DFT-HSE06 gives As<sub>O</sub> in ordered Hf<sub>0.5</sub>Zr<sub>0.5</sub>O<sub>2</sub> (Cmmm, orthorhombic) (on the 4g site with 1 Hf + 2 Zr neighbours at a mean 2.10 Å) (remark: an unsure finite-size correction; the carriers may be the host's own; a charge may not be stable; the host's gap may be too narrow; not checked against measurements) a transition level above valence band (+7/+5) of 0.39 eV and a transition level below conduction band (+7/+5) of 4.97 eV.

G0W0@r2SCAN + r2SCAN relaxation energies gives Pd<sub>i</sub> in zinc-blende ZnSe (remark: a lower state may be missing; less sure for a partly filled d or f shell; a charge may not be stable; the host's gap may be too narrow; not converged with the cell's size; not checked against measurements) a transition level above valence band (+2/+1) of 0.10 eV.

DFT-HSE06 predicts that Au<sub>i</sub> in Al<sub>7</sub>BN<sub>8</sub> (Cm, monoclinic) (an ordered alloy) (remark: a lower state may be missing; spin-orbit coupling matters here, and is left out; less sure for a partly filled d or f shell; the host's gap may be too narrow; this method missed its lab check) has a transition level above valence band (+1/-1) of 3.70 eV and a transition level below conduction band (+1/-1) of 1.34 eV.

HISS predicts that Cu on Si's site in 3C-SiC (F-43m) (net spin 2 μB at charge -1 and 1 μB at charge -2) (remark: the spin is unsure; this method missed its lab check) has a transition level above valence band (-1/-2) of 2.18 eV and a transition level below conduction band (-1/-2) of 0.58 eV.

DFT-r2SCAN gives Ni<sub>La</sub> in hexagonal lanthanum oxide (net spin 5 μB at charge +2 and 4 μB at charge +1) (remark: the same atoms are lower as another defect; the spin is unsure; the host itself traps this carrier about as well; this method missed its lab check) a transition level above valence band (+2/+1) of 0.06 eV and a transition level below conduction band (+2/+1) of 4.16 eV.

r2SCAN+rVV10 with HSE06 band edges + a polaron self-interaction correction gives Sc<sub>Mg</sub> in ordered Mg<sub>0.5</sub>Zn<sub>0.5</sub>Se (P-4m2, tetragonal) (an ordered alloy) (remark: less sure for a partly filled d or f shell; the host's gap may be too narrow; this method missed its lab check) a transition level above valence band (+1/0) of 2.47 eV and a transition level below conduction band (+1/0) of 0.47 eV.

DD-PBE0 on r2SCAN geometries gives an extra cobalt atom in phosphosilicate glass with a 1:8 P-to-Si ratio (mean over cells' lowest sites) (remark: not checked against measurements; the glass is a bond-switching model) a transition level above valence band (+2/+1) of 5.32 eV, a transition level above valence band (+1/0) of 5.85 eV and a transition level above valence band (0/-1) of 7.87 eV.

DFT-r2SCAN predicts that a Li<sub>Ga</sub>-Ge<sub>Ga</sub> pair in wurtzite gallium nitride (P6<sub>3</sub>mc, hexagonal) (in its lowest form at each charge) (remark: not checked against measurements) has a transition level above valence band (0/-1) of 0.37 eV, a pressure coefficient of the transition level's height above the valence band (0/-1) of -6 meV/GPa and a pressure coefficient of the transition level's depth below the conduction band (0/-1) of 42 meV/GPa.